Calculated properties

HSE06 on r2SCAN geometries gives a Zn atom (bonded to 4 O; 3.19 Å from the defect) at interstitial H (charge -1; as H on metal; nearest metals Zn at 1.7 Å, Zn at 1.8 Å, Zn at 2.9 Å, Zn at 2.9 Å and In at 3.1 Å) in In-Ga-Zn oxide (amorphous, 5:1:6 metal atomic ratio) (remark: such values missed their lab check; a learned potential made the glass; usually not the lowest form at this charge) a ⁶⁷Zn quadrupolar coupling constant C_Q of 20.0 MHz. HSE06 on r2SCAN geometries predicts that a Zn atom (bonded to 3 O and 1 H; to 4 O without the defect; 1.54 Å from the defect) at an O vacancy holding one H (charge -1; as H on metal; the missing O was bonded to 1 Ga and 2 Zn; nearest metals Ga at 1.5 Å, Zn at 1.5 Å, Zn at 1.9 Å, Zn at 3.1 Å and Zn at 3.2 Å) in amorphous gallium zinc oxide with an atomic Ga:Zn ratio of 1:5 (remark: such values missed their lab check; a learned potential made the glass; it may ionize in a larger cell; metals trap two of the electrons, and in HSE06 such forms are almost never as stable as charge +1) has a ⁶⁷Zn quadrupolar coupling constant C_Q of 18.2 MHz. LAK on r2SCAN geometries predicts that a Zn atom (bonded to 4 O at 1.93 to 2.04 Å) (the higher in coupling of 2 such) in amorphous gallium zinc oxide with an atomic Ga:Zn ratio of 1:2 (defect-free, melt-quenched sample 4) (remark: such values missed their lab check; a learned potential made the glass) has a ⁶⁷Zn quadrupolar coupling constant C_Q of 16.6 MHz. r2SCAN with semicore states predicts that a Zn atom (bonded to 5 O at 2.00 to 2.17 Å) in amorphous In-Ga-Zn oxide (In:Ga:Zn = 2:1:3) (defect-free, quenched sample 6) (remark: such values missed their lab check; a learned potential made the glass) has a ⁶⁷Zn quadrupolar coupling constant C_Q of 11.9 MHz. r2SCAN with semicore states predicts that a Zn atom (bonded to 4 O at 1.90 to 2.06 Å) in amorphous In-Ga-Zn oxide (In:Ga:Zn = 1:3:6) (defect-free, quenched sample 7) (remark: such values missed their lab check; a learned potential made the glass) has a ⁶⁷Zn quadrupolar coupling constant C_Q of 25.5 MHz. LAK on r2SCAN geometries gives a Zn atom (bonded to 4 O; 3.80 Å from the defect) at an O vacancy (charge 0; the missing O was bonded to 2 Ga and 1 Zn; nearest metals Ga at 1.5 Å, Ga at 1.7 Å, Ga at 3.5 Å, Ga at 3.6 Å and Zn at 3.6 Å) in amorphous gallium zinc oxide with an atomic Ga:Zn ratio of 1:1 (remark: such values missed their lab check; a learned potential made the glass; includes a lasting rearrangement of the glass) a ⁶⁷Zn quadrupolar coupling constant C_Q of 14.4 MHz. LAK on r2SCAN geometries predicts that a Zn atom (bonded to 4 O; 2.37 Å from the defect) at interstitial H (charge -1; as a hydroxyl; nearest metals Ga at 2.3 Å, Zn at 2.4 Å, Zn at 2.5 Å, Zn at 2.6 Å and In at 2.6 Å) in InGaZnO4 quenched into the amorphous state at 3 K ps⁻¹ (remark: such values missed their lab check; a learned potential made the glass; it may ionize in a larger cell; metals trap two of the electrons, and in HSE06 such forms are almost never as stable as charge +1) has a ⁶⁷Zn quadrupolar coupling constant C_Q of -11.5 MHz. LAK on r2SCAN geometries predicts that a Zn atom (bonded to 4 O at 1.90 to 2.05 Å) in amorphous indium zinc oxide with an atomic In:Zn ratio of 1:2 (defect-free, melt-quenched sample 3) (remark: such values missed their lab check; a learned potential made the glass) has a ⁶⁷Zn quadrupolar coupling constant C_Q of 21.5 MHz.